With r2SCAN+rVV10, we obtain for Pb on Bi's site in rhombohedral Bi2Te3 (R-3m) a Bader charge of the Pb atom (defect charge -1) of 0.67 e. Calculations on lead atom replacing molybdenum in a free-standing 2H-MoS2 monolayer with HSE06 (remark: the same atoms are lower as another defect; such sites, shapes and spins missed their lab check) yield a Bader charge of the Pb atom (charge -1) of 1.22 e, a net spin moment (charge -2) of 0.0 μB, a distance from the Pb atom to its nearest neighbour, S (charge -2) of 2.60 Å and a Bader charge of the Pb atom (charge -2) of 1.24 e.